First-principles data

At the hybrid DFT (HSE06) level, Mg4CuAg2 (R-3m) (remark: doubtful: it includes the strain energy of another functional's geometry) shows a ΔEf of -0.10 eV atom⁻¹.
According to rVV10, ZnYAl4 (Immm) (remark: doubtful: it includes the strain energy of another functional's geometry) has a ΔEf of -0.20 eV atom⁻¹.
At the r²SCAN+D3(BJ) level, Al2Se2S (Cm) shows a ΔEf of -1.08 eV atom⁻¹.
At the PET-OMAD-S (machine-learned potential) level, MgSn2HgTe4 (P2/m) shows a bulk modulus K of 48 GPa.